Calculated properties

Q: What does r2SCAN give for BaY2MgO5 (Immm)?
A: The net moment is 0.00 μB/atom.

Q: What does r2SCAN+rVV10 give for the (110) surface of marcasite FeS2 (Pnnm) (no spin) (remark: may be polar)?
A: The surface energy is 1.73 J/m2.

Task: estimate the RPBE with the computational hydrogen electrode result for Rh(111) at +1% strain.
Answer: overpotential of oxygen reduction 1.15 V

Q: What does r2SCAN+rVV10 give for CuTi2TaS6 (R-3)?
A: The net moment is 0.00 μB/atom.

Q: What does VASP (PBE, initial state) give for a surface composed of H3CO–Si–Si–OH dimers?
A: The O 1s shift is 0.07 eV, the Si 2p shift of the left atom is 0.42 eV and the Si 2p shift of the right atom is 0.42 eV.

Q: What does r2SCAN give for WOs3B4 (P-6m2)?
A: The density is 15.73 g/cm³, the cohesive energy is 7.38 eV/atom and the states at Fermi level is 0.241 per eV per atom.

Q: What does r2SCAN+rVV10 give for CrGa4 (Im-3m)?
A: The net moment is 0.00 μB/atom.

Q: What does DD-r2SCANH with spin-orbit coupling give for matlockite lead chlorofluoride?
A: The excess of the least direct gap over the band gap by DD-r2SCANH is 0.08 eV.

Task: estimate the r2SCAN result for the (10-12) surface of ThCu2Sn (P63/mmc) (remark: on (10−12), nearest to Cu and Th).
Answer: energy of CH4's fragments side by side in r2SCAN -0.48 eV

Task: estimate the r2SCAN result for the (01-12) surface plane of CuPN2 (R-3m).
Answer: surface energy 1.08 J/m2

Task: estimate the r2SCAN result for SrPbF4 (P4/nmm).
Answer: electronic permittivity by r2SCAN 2.67

Task: estimate the r2SCAN+rVV10 result for NaHf3Pd5 (I4mm).
Answer: energy of formation -0.61 eV/atom